First-principles data

r2SCAN molecular dynamics predicts that one impact of a neutral 35 eV Ar atom on bare amorphous InGaZnO4 (incident along the normal, aimed at a point 0.1 Å from the middle of the widest gap between the top atoms, on a line that passes 1.13 Å from O 1.8 Å below the top and 1.83 Å from Zn 2.4 Å below the top, slab at 0 K, depths below the host's highest atom, negative above it) (remark: one trajectory, not a mean; a learned potential made the glass) has a distance from the projectile to its nearest atom (at 35.4 fs) of 1.77 Å, a distance from the projectile to its nearest atom (at 42.7 fs) of 2.19 Å, a distance from the projectile to its nearest atom (at 65.2 fs) of 1.79 Å, a distance from the projectile to its nearest atom (at 83.4 fs) of 2.61 Å, a distance from the projectile to its nearest atom (at 181.5 fs) of 2.58 Å and a distance from the projectile to its nearest atom (at 261.7 fs) of 2.76 Å.
r2SCAN molecular dynamics predicts that one impact of a neutral 15 eV Ar atom on bare a-Al2O3 surface (incident along the normal, aimed at a point 0.1 Å from the highest Al atom, on a line that passes 0.10 Å from Al 0.5 Å below the top and 1.69 Å from O at the top, slab at 0 K, depths below the host's highest atom, negative above it) (remark: one trajectory, not a mean; a learned potential made the glass) has a distance from the projectile to its nearest atom (at 1.3 fs) of 3.79 Å, a distance from the projectile to its nearest atom (at 8.9 fs) of 3.22 Å, a distance from the projectile to its nearest atom (at 16.6 fs) of 2.58 Å, a distance from the projectile to its nearest atom (at 24.4 fs) of 1.94 Å, a distance from the projectile to its nearest atom (at 31.7 fs) of 1.59 Å and a distance from the projectile to its nearest atom (at 41 fs) of 2.09 Å.
r2SCAN molecular dynamics predicts that one impact of a neutral 50 eV Ar atom on bare TiN(100) surface (incident at 75° from the normal, on a line that passes 1.63 Å from N at the top and 1.45 Å from Ti 0.2 Å below the top, slab at 0 K, depths below the host's highest atom, negative above it) (remark: one trajectory, not a mean) has a distance from the projectile to its nearest atom (at 26 fs) of 3.39 Å, a distance from the projectile to its nearest atom (at 30.2 fs) of 3.18 Å, a distance from the projectile to its nearest atom (at 59.7 fs) of 1.98 Å, a distance from the projectile to its nearest atom (at 60.5 fs) of 1.98 Å, a distance from the projectile to its nearest atom (at 86.1 fs) of 2.42 Å and a distance from the projectile to its nearest atom (at 121.4 fs) of 3.32 Å.
r2SCAN molecular dynamics gives one impact of a neutral 25 eV H atom on clean W(110) (incident along the normal, on a line that passes 0.87 Å from W at the top and 0.84 Å from W 2.1 Å below the top, slab at 0 K, depths below the host's highest atom, negative above it) (remark: one trajectory, not a mean; leaves out the loss to the electrons, which may be larger) a distance from the projectile to its nearest atom (at 0.1 fs) of 2.85 Å, a distance from the projectile to its nearest atom (at 1 fs) of 2.25 Å, a distance from the projectile to its nearest atom (at 1.9 fs) of 1.69 Å, a distance from the projectile to its nearest atom (at 2.8 fs) of 1.21 Å, a distance from the projectile to its nearest atom (at 3.8 fs) of 1.10 Å and a distance from the projectile to its nearest atom (at 4.7 fs) of 1.53 Å.